ScOI (scandium oxyiodide), N at the O position (N$_{\mathrm{O}}$) (site 2 of 2) in a sheet, on 1 of 8 sublattice sites / DFT (PBEsol) (remark: doubtful) / WF 5.94 eV
(100)-oriented CrB-type tungsten monoboride surface, 9.5-Å-thick slab / DFT (PBEsol) / WF 4.84 eV
(11-20)-oriented ZnCuTe$_2$ surface (P3m1), 4.1-Å-thick slab / r2SCAN meta-GGA / WF 5.46 eV
CuMoZr$_2$, (110)-oriented film, ≈7 Å thick, Cu → Ni substitution at the outermost Cu sites / DFT-LDA / WF 3.93 eV
(100)-oriented In$_2$Te surface (Cmcm), 4.3-Å-thick slab / DFT-LDA / WF 4.63 eV
(100)-oriented Au$_3$SrSi$_2$ surface (C2/m), 21.9-Å-thick slab / DFT (PBEsol) / WF 3.77 eV
Ti2Co2Pd (P4/mbm), (100) surface, 13.5 Å film / HSE06 hybrid DFT / WF 3.89 eV
(100)-oriented Cu$_3$Rh surface (I4/mmm), 5.5-Å-thick slab / DFT (PBEsol) / WF 4.92 eV
(10-11)-oriented Ni$_6$Ti$_7$ surface (R-3m), 4.1-Å-thick slab / DFT (PBEsol) / WF 4.09 eV
(11-20)-oriented CrTi$_3$N$_4$ surface (R-3m), 7.4-Å-thick slab / DFT (PBEsol) (remark: doubtful) / WF 3.59 eV
(10-10)-oriented TaBaSe$_3$ surface (P6$_3$/mmc), 6.1-Å-thick slab / r2SCAN meta-GGA / WF 2.99 eV
(100)-oriented SnCuCa surface (P4/nmm), 6.7-Å-thick slab / DFT (PBEsol) / WF 3.59 eV
Ag$_2$Pd$_5$Sc, (100)-oriented film, thickness ≈ 8 Å, indexed as {110} in the underlying tetragonal cell, Zn substituted for the outermost Ag / r2SCAN meta-GGA / WF 4.43 eV
(100)-oriented LaSrSi$_4$ surface (I-4m2), 6.6-Å-thick slab / r²SCAN+SOC / WF 3.42 eV
Bi$_3$In$_2$Ca$_2$, (001)-oriented film, thickness ≈ 10 Å, indexed as {0001} in the underlying hexagonal cell, Ga substituted for the outermost In / DFT (PBEsol) (remark: doubtful) / WF 4.38 eV
Al$_3$CuFe$_2$, (110)-oriented film, ≈8 Å thick, Cu → Au substitution at the outermost Cu sites / HSE06 hybrid DFT (remark: doubtful) / WF 4.72 eV
(110)-oriented Ni$_2$CoFe$_2$Mn surface (P4/mmm), 3.4-Å-thick slab / DFT-LDA / WF 4.64 eV
GaCoSc$_2$, (110)-oriented film, ≈9 Å thick, Ga → Al substitution at the outermost Ga sites / HSE06 hybrid DFT / WF 3.77 eV
In$_2$Zr, (001)-oriented film, approximately 14 Å thick / DFT-LDA / WF 4.10 eV
(110)-oriented Pt$_5$TiMg$_4$ surface (P4/mmm), 8.3-Å-thick slab / v2-sregTM / WF 4.24 eV
(11-20)-oriented NbTa$_2$CN$_2$ surface (P3m1), 8.9-Å-thick slab / r2SCAN meta-GGA / WF 4.47 eV
(10-10)-oriented InNi$_2$Y surface (P6$_3$/mmc), 11.3-Å-thick slab / DFT-LDA / WF 3.72 eV
(100)-oriented Ag$_3$PtMg$_2$O$_6$ surface (C2/m), 7.6-Å-thick slab / HSE06 hybrid DFT / WF 5.99 eV
SrIn2Bi (Pmmn), (001) surface, 15.2 Å film / rev-vdW-DF2 / WF 3.48 eV